Simulation summary

Crystal, Space group, Case, Theory, Remark, Result
rhombohedral CaSc2Cu9, R-3m, -, r2SCAN meta-GGA, -, average partial charge on calcium by Bader partitioning 1.38 e; average partial charge on scandium by Bader partitioning 1.52 e; average partial charge on copper by Bader partitioning -0.49 e
tetragonal IrCu4Zn4, I4/mmm, 193Ir Mössbauer spectroscopy, r2SCAN meta-GGA, -, isomer shift at Ir nuclei with respect to a metallic Ir absorber -0.53 mm/s
orthorhombic HfNTe, Pmmn, -, r2SCAN+rVV10, -, hafnium electric field gradient (V_zz) 18.0 ×10²¹ V/m²; asymmetry parameter η of the Hf EFG tensor 0.74; Hf quadrupolar coupling magnitude 1467 MHz; Hf NQR frequency ν_NQR (highest line) 296 MHz; nitrogen electric field gradient (V_zz) 0.78 ×10²¹ V/m²; asymmetry parameter η of the N EFG tensor 0.91
monoclinic barium indate, C2/m, -, r2SCAN + SOC, -, hole-band spin splitting 0.00 meV; valence-band spin-splitting coefficient α 0.00 eV Å; spin-orbit-induced spin splitting in the conduction band 0.00 meV; coefficient α of the linear-in-k spin splitting in the conduction band 0.00 eV Å
monoclinic BaMn2TiSi2O10, P21/m, -, HSE06 hybrid DFT, -, calculated lowest direct bandgap 1.79 eV
orthorhombic BaAgIn2, Cmcm, -, r2SCAN meta-GGA, -, elastic modulus c11 69.5 GPa; elastic modulus c12 29.4 GPa; elastic modulus c13 37.3 GPa; elastic modulus c22 53.9 GPa; elastic modulus c23 19.9 GPa; elastic modulus c33 63.6 GPa
orthorhombic Co2Se2ICl, Pmm2, -, r2SCAN+rVV10, -, average partial charge on cobalt by Bader partitioning 0.65 e; average partial charge on selenium by Bader partitioning -0.30 e; average partial charge on iodine by Bader partitioning -0.17 e; average partial charge on chlorine by Bader partitioning -0.54 e
monoclinic lanthanum disilicate, C2/m, -, r2SCAN meta-GGA, elastically unstable, elastic modulus c44 43.3 GPa; elastic modulus c55 64.9 GPa; elastic modulus c66 16.5 GPa; elastic modulus c15 -16.7 GPa; elastic modulus c25 38.9 GPa; elastic modulus c35 10.6 GPa